The etch step (*Si)SiCl3 + HCl(g) → *SiH + SiCl4(g) (HCl breaking the last Si-Si back bond; once the site has reacted with 2 HCl) on Si(111) terminated with one H per outermost Si atom (1.15 nm² surface cell) was studied in transition-state theory on rev-vdW-DF2//r2SCAN+rVV10 (remark: r2SCAN+rVV10 missed its lab check on barriers; a higher saddle may lie on the way; other bonds change too), where its log10 of the pseudo-first-order rate constant in s⁻¹ per free site, from the gas at 1 Torr and 25 °C equals -20.7, its log10 of the pseudo-first-order rate constant in s⁻¹ per free site, from the gas at 1 Torr and 250 °C equals -10.5, its log10 of the pseudo-first-order rate constant in s⁻¹ per free site, from the gas at 1 Torr and 600 °C equals -4.9, its log10 k (k in s⁻¹) at 25 °C, starting from the adsorbed state equals -14.5 and its log10 k (k in s⁻¹) at 250 °C, starting from the adsorbed state equals -3.3.